{"compound": "CaSn2Te3", "space_group": "P-3m1", "method": "GGA-PBEsol", "average volume per atom [Å^3/atom]": 31}